Simulation summary

orthorhombic FeZr4N2 [Cmcm] (in the ferromagnetic phase) was studied in SOGGA (remark: doubtful), where its largest local magnetic moment (spin contribution) equals 0.150 Bohr magnetons.
Within MACE-MPA-0 (machine-learned potential), tetragonal Ni6CrSi [P4/mmm] is found to have an E_f of -0.2 eV atom⁻¹.
tetragonal Sc2KRbSb2O [I4mm] was studied in DFT (r2SCAN), where its atomic volume equals 27 Å^3/atom.
Within PET-OMat-S (machine-learned potential), tetragonal Ni2CoWGe2 [P4mm] (remark: without LO-TO splitting) is found to have a highest optical phonon frequency at Γ of 295 cm⁻¹.
Ta3W2Mo3 [Imm2] was studied in AM05 (remark: doubtful: it includes the strain energy of another functional's geometry), where its E_f equals -0.1 eV atom⁻¹.
monoclinic C8H4As2 [P2_1/c] (external pressure of 1.5 GPa) was studied in r2SCAN+D3(BJ) (remark: doubtful: the cell isn't fully relaxed), where its calculated E_gap equals 0.0 eV.
Within DFT (PBEsol), tetragonal W5Zr4Ta [P4/mmm] is found to have an atomic volume of 18 Å^3/atom.
tetragonal Ga6NiLi [P4/mmm] was studied in hybrid DFT (HSE06), where its mean density of states in a window of roughly ±0.2 eV centred on E_F equals 0.222 states/eV per atom.
cubic Bi4Cu3La3 [I-43d] ([110] axis strained by +2%, remaining dimensions unchanged) was studied in hybrid DFT (HSE06), where its calculated E_gap equals 0.5 eV.
Within PET-OMat-S (machine-learned potential), orthorhombic PtFe8Mn [Cmmm] is found to have an E_f of 0.0 eV atom⁻¹.
rhombohedral Sn2ScNaO6 [R3] was studied in TASK, where its directionally averaged hole effective mass (harmonic mean) equals 3.606 m0.
Ti5Mg2 [C2/m] was studied in DFT (r2SCAN), where its density ρ equals 3.768 g cm⁻³, its mean distance to the closest neighbouring atom equals 2.877 angstrom, its lattice parameter a equals 9.583 angstrom, its b-axis lattice constant equals 4.092 angstrom, its cell length c equals 6.543 angstrom and its angle β between the conventional lattice vectors a and c equals 98.41 deg.
trigonal Tc3Si2Te6 [P-31c] was studied in PET-OMat-S (machine-learned potential), where its incompressibility equals 63 GPa.
hexagonal InNi3 [P6_3/mmc] (under uniaxial strain of -1.6% in the [0001] direction) was studied in DFT (r2SCAN), where its mean transverse normal strain equals 0.505 %.
In the lab, Bi2S3 (Pnma) shows a smallest direct gap of 1.7 eV (electrodeposited film). Within revTPSS, orthorhombic Bi2S3 (bismuth sulfide) [Pccn] is found to have a calculated lowest direct band-gap energy E_dir of 1.771 eV.
Within hybrid DFT (HSE06), tetragonal NiTi8 [I4/mmm] is found to have a mean density of states in a window of roughly ±0.2 eV centred on E_F of 1.228 states/eV per atom.
tetragonal HgCuAgGeS4 [I-4] (under uniaxial strain of -1% in the [100] direction) was studied in hybrid DFT (HSE06), where its calculated E_gap equals 1.2 eV.
Within CAM-B3LYP, monoclinic TiSrN2O8 [C2/c] is found to have a calculated lowest direct band-gap energy E_dir of 6.981 eV.
Within PET-OMat-S (machine-learned potential), orthorhombic CoW [Pmma] is found to have an atomic volume of 13 Å^3/atom.
ZrNbGaC [P-6m2] (P-6m2 order with 0% unlike pairs) was studied in hybrid DFT (HSE06), where its mean density of states in a window of roughly ±0.4 eV centred on E_F equals 0.311 states/eV per atom.
tetragonal CaSnO3 (calcium stannate) [P4/mbm] (keeping the CaZrO3 lattice) was studied in DFT (r2SCAN), where its effective mass of electrons equals 0.29 m0.
Within r2SCAN-L, trigonal SnVS2Se2 [P-3m1] (remark: doubtful: it includes the strain energy of another functional's geometry) is found to have an E_f of -0.6 eV atom⁻¹.
Within SevenNet-l3i5 (machine-learned potential), trigonal Al3Lu9SO2 [P-3m1] is found to have an E_f of -1.2 eV atom⁻¹.
hexagonal Bi3O [P6_3/mcm] was studied in HSE12s+SOC (remark: doubtful), where its mean density of states in a window of roughly ±0.2 eV centred on E_F equals 0.351 states/eV per atom.
Within optB86b-vdW, orthorhombic PbY2Si [Amm2] is found to have an atomic volume of 25 Å^3/atom.
Within DFT (r2SCAN), Ba5Bi2OSe [P4/mmm] is found to have a C13 of 19.31 GPa, a C33 of 65.29 GPa, a C44 of 17.76 GPa, a Poisson's ratio (Voigt–Reuss–Hill average) of 0.251, a longitudinal sound velocity v_l (polycrystalline) of 3.292 km/s and a transverse acoustic velocity v_T in polycrystalline form of 1.899 km/s.
Within HSE12s, Ba2CoPO6 [Fm-3m] (spins alternating (001) planes) is found to have a net magnetic moment μ of 0.0 μB per atom.
Ba2HfO4 [I4/mmm] (+1% biaxial strain in the (110) plane) was studied in DFT (PBEsol), where its lowest optical phonon frequency at Γ (imaginary shown as negative) equals 74.73 cm⁻¹, its relative permittivity ε_r (electronic contribution, averaged over directions) equals 4.433 and its n_avg (long-wavelength limit, mean over directions) equals 2.105.
Within AM05, hexagonal FeCN2 (iron carbodiimide) [P-6m2] is found to have a mean density of states in a window of roughly ±0.4 eV centred on E_F of 0.490 states/eV per atom and a largest local magnetic moment (spin contribution) of 3.276 Bohr magnetons.
Within PBEsol+DMFT, monoclinic Ni4PtCo [Pm] is found to have a max. long-lived d moment (PM state) of 1.276 Bohr magnetons, a largest instantaneous d-shell magnetic moment of 1.766 Bohr magnetons and a quasiparticle mass enhancement factor m*/m_b of 2.528.
rhombohedral Ga6InAs3Sb4 [R3m] was studied in PET-OMat-S (machine-learned potential), where its incompressibility equals 47 GPa.
hexagonal AlScMg4O7 [P6_3/mmc] was studied in hybrid DFT (HSE06), where its calculated E_gap equals 5.2 eV.